wurtzite GaN (P63mc), F on N's site next to Mn on Ga's site, charge +2, Cs symmetry | PBEsol at r²SCAN's lattice | mean separation of the defect's fluorine atom from 3 neighbouring gallium atoms 2.165 Å